DFT results

alpha-tin difluoride; HSE06; theoretical widest gap near the Fermi level: 3.992 eV; theoretical gap between filled and empty levels: 3.992 eV
Hf<sub>2</sub>SSe<sub>3</sub>, substitutional Sb on the Se site (Sb<sub>Se</sub>) (site 1 of 3) in a sheet, 1/18 substitution; r2SCAN; work function: 5.84 eV
monoclinic Ba<sub>2</sub>Ca<sub>3</sub>Ag<sub>2</sub> (001) (space group C2/m, no. 12), film 8.8 angstroms in thickness; mBEEF; work function: 2.84 eV
monoclinic Y<sub>4</sub>N<sub>2</sub>Te<sub>3</sub> (010) (space group C2/m, no. 12), film 6.1 angstroms in thickness; AM05; ionization energy: 3.58 eV
monoclinic CuAsF<sub>5</sub> (space group C2/c, no. 15); rVV10 (remark: not the ground state); magnetic moment: 0.14 μB per atom
Rh2CuSi (space group Fm-3m), Zn substituting for Cu, 1 in 8; r2SCAN; density of states within about 0.4 eV of the Fermi level: 0.353 states/eV per atom
gamma-molybdenum monocarbide, substitutional Pd on the Mo site (Pd<sub>Mo</sub>), 1/18 substitution; HSE06; substitution energy: 3.75 eV
orthorhombic NbW<sub>3</sub>S<sub>6</sub>Se<sub>2</sub> (space group Imm2, no. 44), neutral S-site vacancy (V<sub>S</sub>) (next to 1 Nb and 2 W), 24-atom host supercell; r2SCAN+D3(BJ); density of states within about 0.4 eV of the Fermi level: 0.250 states/eV per atom
orthorhombic MgLaNO (space group Pca2<sub>1</sub>, no. 29); PBEsol (remark: without LO-TO splitting); highest zone-center phonon: 571 cm⁻¹
Zr2Pt2AlBi (space group I-42d), (110) surface, 6.7 Å film; vdW-DF3-opt2 (remark: doubtful: it includes the strain energy of another functional's geometry); surface energy: 1.78 J/m²
monoclinic MgZn<sub>5</sub>O<sub>6</sub> (space group P2, no. 3), neutral Zn-site vacancy (V<sub>Zn</sub>) (site 2 of 3), 24-atom host supercell; HSE06; theoretical widest gap near the Fermi level: 1.413 eV; theoretical gap between filled and empty levels: 0.954 eV; net spin moment of the cell: 1.999 μB; largest spin moment on one atom: 0.419 μB
tetragonal VCoPtPd (100) (space group I-4m2, no. 119), film 3.7 angstroms in thickness; PBEsol+SOC; work function: 5.08 eV